Computed values

Formula; Theory; Remark; Thermodynamic energy threshold E_thr at 0 K [eV]
reaction CrO(g) + e⁻ → Cr⁺(g) + O⁻(g) + e⁻; B2GP-PLYP-D3(BJ)//ωB97X-D3(BJ); "not checked against measurements; spin-contaminated"; 9.35